First-principles data

| Compound | Space group | System | Functional | Result |
|---|---|---|---|---|
| AgSc2Au | Fm-3m, No. 225 | - | LDA | E_f -0.62 eV/atom |
| HfCrSi2C4 | P3m1, No. 156 | - | r²SCAN+rVV10 | maximum local spin moment 1.923 Bohr magnetons |
| half-Heusler ZrPdSn | - | (111) plane strained biaxially by +1% | optB88-vdW | elastic strain energy 2.739 meV per atom; half-trace of the in-plane stress tensor (compression negative) 2.080 GPa |
| YAgSSe | Cmm2 | +2.25% uniaxial strain along [010] | r²SCANh | calculated E_g (direct) 1.865 eV |